gas-phase dissociation SiMeCl2 → SiMeCl + Cl
functional: ωB97M-V//ωB97X-D3(BJ)
remark: not checked against measurements
D_0: 3.25 eV

gaseous SiH3(CH2SiMe3), name: (trimethylsilylmethyl)silane
functional: binary-encounter-Bethe (BEB) theory on Hartree-Fock orbitals with an ωB97M-V threshold
remark: not checked against measurements
total electron impact ionisation cross-section at 100 eV: 17.9 Å²
total electron impact ionisation cross-section at 200 eV: 13.8 Å²
total electron impact ionisation cross-section at 500 eV: 7.87 Å²
total electron impact ionisation cross-section at 1000 eV: 4.71 Å²

wurtzite ZnO with Mg on 66.7% of the cation sites, (0001) film at +2% biaxial strain, one quasi-random Mg32Zn16O48 cell
functional: r2SCAN+rVV10
effective number of nearest neighbors of Mg: 4.0
mean bond distance of Mg to its bonded neighbours: 1.978 Å
effective number of nearest neighbors of Zn: 4.0
mean bond distance of Zn to its bonded neighbours: 1.987 Å
effective number of nearest neighbors of O: 4.0
mean bond distance of O to its bonded neighbours: 1.981 Å

α-quartz SiO2(10-10) with 7.6 vicinal silanols per nm², reaction O-H* + SiMe3(NMe2) → O-SiMe3* + HNMe2 (first ligand exchange), slab model with a 1.31 nm² lateral cell
functional: ωB97M-V//r2SCAN+rVV10
remark: not checked against measurements; other bonds change too
reaction energy ΔE, separated reactants → separated products: -0.84 eV
product-complex energy relative to the separated reactants (products adsorbed, not yet desorbed): -1.73 eV
E_des of the gaseous product: 0.89 eV

a-HfO2 with a surface OH coverage of 6.7 per nm², reaction HexSH → C6H13S* + H* (by S-H scission; HexSH = hexanethiol), 1.19 nm² slab cell, gas phase at 10 Pa
functional: transition-state theory on optB88-vdW//r2SCAN+rVV10
remark: r2SCAN+rVV10 missed its lab check on sticking probabilities; one patch of a glass that a learned potential made; other bonds change too; with estimated vibrations
log10 of the surface reaction rate constant relative to the adsorbed state, k in s⁻¹, T = 250 °C: 8.6

InGaZnO4 (IGZO) (P2/m), Mn_Ga defect, cation-ordered structure, total magnetic moment 2 μB for q = +2 and 3 μB for q = +1
functional: HSE06
remark: such barriers missed their lab check, and real ones can be far lower
classical electron trapping barrier from configuration-coordinate potential energy curves, defect charge +2 before capture: 0.37 eV
hole capture barrier Eb (classical, CCD, initial charge state q = +1): 0.18 eV

gas-phase dissociative ionization e⁻ + NbO(OMe) → NbO + OCH3⁺ (rearranged) + 2 e⁻
functional: B2GP-PLYP-D3(BJ)//ωB97X-D3(BJ)
remark: not checked against measurements
0 K thermochemical limit for the reaction: 11.44 eV

amorphous In-Zn-O with In:Zn = 5:1, In atom (neighbours O at 2.05, 2.07, 2.09 and 2.11 Å; H at 1.93 Å; nearest metal Zn at 3.11 Å; 1.93 Å from the defect) at interstitial H (charge -1; as H on metal; nearest metals In at 1.9 Å, In at 2.3 Å, Zn at 2.6 Å, Zn at 2.9 Å and In at 3.2 Å)
functional: r2SCAN ΔSCF
remark: not checked against measurements; a learned potential made the glass; usually not the lowest form at this charge; without the cell's charged background, about 0.2 eV higher per unit of positive charge
In 3d BE shift vs. mean In BE of the defect-free film: -0.77 eV